Within RPBE-D3//r2SCAN+rVV10, SiH3 adsorbed on bare Si(100), with buckled dimers (p(2×2)) (coverage 0.85 per nm², reacted: split into SiH (on Si) and 2 × H (on Si), 2 Si-H bonds opened) (remark: the same calculation in r2SCAN+rVV10 missed its lab check; other products may be lower) is found to have a reactive adsorption energy relative to the gas-phase molecule (negative = exothermic) of -3.17 eV.
Within r2SCAN, Si at the coincidence interface of Rh(111) with Si-terminated 3C-SiC(111) (0.75 nm² of interface per solute atom, surface cell ratio 4:3, relative rotation 30°, residual SiC strain 0.7% / 0.7%) (remark: this method missed its lab check; an idealized interface, with no sites tried inside the SiC; the conductor would break within itself first) is found to have a change in Griffith work of interfacial separation per solute atom (Rice-Wang, negative if embrittling), solute on the rhodium fracture surface of -0.49 eV and a change in work of separation per unit area (solute on the Rh fracture surface) of -0.10 J/m².
a free pair of neutral oxygen and sodium atoms (state: lowest found, energy reference: free atoms) was studied in scalar-relativistic CCSD(T) (remark: not checked against measurements), where its two-body interaction energy at 1.4 Å separation equals 1.487 eV, its two-body interaction energy at 1.5 Å separation equals -0.270 eV and its two-body interaction energy at 1.6 Å separation equals -1.335 eV.
Within HSE06 on r2SCAN+rVV10 geometries, monoclinic HfO2, space group P21/c, with In on 6.25% and Ta on 6.25% of cation sites (fully relaxed, single Hf28In2Ta2O64 SQS) (remark: not checked against measurements) is found to have a highest occupied electronic level measured from that of the polar Pca2_1 structure, with energies lined up at the anions of 0.03 eV and a CBM relative to the polar Pca21 phase's CBM, anion-aligned of -0.13 eV.
Interstitial sodium in diamond-cubic Ge in Fd-3m, no. 227 (1×10²⁰ cm⁻³ of defects in the +1 charge state, neglecting phonon-carrier scattering) was studied in r2SCAN + T-matrix and Boltzmann transport (remark: this method missed its lab check on dopants that give free carriers), where its phonon heat conductivity at a temperature of 200 K equals 70.2 W/mK, its phonon heat conductivity at a temperature of 400 K equals 35.7 W/mK and its phonon heat conductivity at a temperature of 600 K equals 24.0 W/mK.
Within TASK, Li2AgAl in F-43m (remark: not checked against measurements) is found to have a combined area of the spin-up and spin-down Fermi surfaces of 34.3 Å⁻², an average Fermi velocity of 11.9 ×10⁵ m/s and an electronic density of states at the Fermi energy, N(E_F) of 0.285 states/(eV atom).
Within PBE0-D3(BJ)//ωB97X-D3(BJ), the gas-phase ion-pair formation e⁻ + InMe(iBu) → InMe⁻ + iBu⁺ (rearranged) + e⁻ (remark: not checked against measurements) is found to have a 0 K thermochemical limit for the reaction of 7.18 eV.
Within r2SCAN+rVV10, the reaction O-H* + HfCpCl3 → O-HfCl3* + CpH (HfCpCl3 = trichloro(cyclopentadienyl)hafnium) at a full inhibitor layer of bis(dimethylamino)dimethylsilane (bound by SiMe2(NMe2)2 + H* → SiC4H12N* + C2H7N; 1.7 per nm²), less one molecule per cell, on a-HfO2 with an OH site density of 6.7 sites/nm² (surface cell area 1.19 nm²) (remark: an unconfirmed saddle; one patch of a glass that a learned potential made; other bonds change too) is found to have a H–C distance of the forming or breaking bond in the activated complex of 2.98 Å, a Hf–O distance of the forming or breaking bond in the activated complex of 2.90 Å, an O–H distance of the forming or breaking bond in the activated complex of 0.96 Å, a minimum reacting Hf-C separation at the transition state among 5 of 2.54 Å and a reacting hafnium–carbon distance at the transition state, longest of 5 of 2.57 Å.